formula	space group	case	functional	result
monoclinic BaTa₂S₆	C2/m	(100) in-plane biaxial strain of -1%	HSE	longest distance from Ta to its first shell of neighbours 2.692 Å; strain normal to the (100) plane 0.673 %
monoclinic tantalum pentoxide	C2/m	(010) in-plane biaxial strain of -0.75%	HSE	longest distance from Ta to its first shell of neighbours 2.059 Å
ZrTaSn2S8	P2/m	-1.2% biaxial strain in the (100) plane	r2SCAN+D3(BJ)	longest distance from Ta to its first shell of neighbours 2.480 Å; strain normal to the (100) plane 1.079 %
monoclinic tantalum ditelluride	C2/m	6 GPa	r2SCAN+D3(BJ)	longest distance from Ta to its first shell of neighbours 2.853 Å; change in volume -10.10 %
Ta3Nb7	C2/m	+0.5% biaxial strain in the (010) plane	r²SCAN	longest distance from Ta to its first shell of neighbours 2.899 Å; strain normal to the (010) plane -0.602 %
monoclinic Hf₃TaS₂Te₅Se	Pm	(010) in-plane biaxial strain of +3%	r2SCAN+D3(BJ)	longest distance from Ta to its first shell of neighbours 2.875 Å; strain normal to the (010) plane -0.919 %
orthorhombic Ta₅Mn	Cmmm	(001) in-plane biaxial strain of -1.5%	r²SCAN	longest distance from Ta to its first shell of neighbours 3.265 Å; strain normal to the (001) plane 1.618 %
orthorhombic TaV₂Si₆	C222	(001) in-plane biaxial strain of +1.5%	r²SCAN	longest distance from Ta to its first shell of neighbours 2.748 Å; strain normal to the (001) plane -0.482 %
monoclinic HfTa₂Pt₂S₁₀	C2/m	4.5 GPa	r2SCAN+D3(BJ)	longest distance from Ta to its first shell of neighbours 2.505 Å; change in volume -8.461 %
orthorhombic Ta₃NbRu₃Co	Amm2	-	r²SCAN	longest distance from Ta to its first shell of neighbours 3.188 Å
TaNiPt	C2/m	+3% biaxial strain in the (001) plane	r²SCAN	longest distance from Ta to its first shell of neighbours 2.945 Å; strain normal to the (001) plane -2.615 %
orthorhombic TaCu₆Al₅	Cmmm	(001) in-plane biaxial strain of +1.6%	r²SCAN	longest distance from Ta to its first shell of neighbours 3.064 Å; strain normal to the (001) plane -2.668 %
LiLa2TaO6	P21/c	at 12 GPa	HSE	longest distance from Ta to its first shell of neighbours 1.961 Å; change in volume -9.284 %
monoclinic TaPt₂Se₃Te₃	Cm	8 GPa	r2SCAN+D3(BJ)	longest distance from Ta to its first shell of neighbours 2.789 Å; change in volume -13.47 %
M-type LuTaO4	C2/c	-1% biaxial strain in the (100) plane	HSE	longest distance from Ta to its first shell of neighbours 1.944 Å; strain normal to the (100) plane 0.660 %
orthorhombic Ta₆V₂Pd	Immm	+1.5% strain applied along the [010] axis	r²SCAN	longest distance from Ta to its first shell of neighbours 3.297 Å; mean transverse strain -0.485 %
monoclinic TaNb₃Co₄P₄	Pm	6 GPa	r²SCAN	longest distance from Ta to its first shell of neighbours 2.972 Å; change in volume -2.187 %
monoclinic RbTaP₂O₈	C2/m	+0.5% strain applied along the [001] axis	HSE	longest distance from Ta to its first shell of neighbours 1.965 Å
monoclinic Ta₉Ir	C2/m	-2% strain applied along the [010] axis	r²SCAN	longest distance from Ta to its first shell of neighbours 3.329 Å; mean transverse strain 0.761 %
triclinic CsGeTaS₅	P1̄	(001) in-plane biaxial strain of +3.6%	r²SCAN	longest distance from Ta to its first shell of neighbours 2.688 Å; strain normal to the (001) plane -2.591 %
orthorhombic TiTa₃B₄	Pmm2	+2.4% strain applied along the [001] axis	r²SCAN	longest distance from Ta to its first shell of neighbours 2.680 Å; mean transverse strain -0.478 %
monoclinic TaTi₂S₂Se₄	Cm	(001) in-plane biaxial strain of -1%	r2SCAN+D3(BJ)	longest distance from Ta to its first shell of neighbours 2.584 Å; strain normal to the (001) plane 0.490 %
monoclinic TaPCl	Cm	(001) in-plane biaxial strain of -1%	r2SCAN+D3(BJ)	longest distance from Ta to its first shell of neighbours 2.649 Å; strain normal to the (001) plane 1.110 %
TaWMoS6	Cm	+2% biaxial strain in the (001) plane	r2SCAN+D3(BJ)	longest distance from Ta to its first shell of neighbours 2.454 Å; strain normal to the (001) plane -0.612 %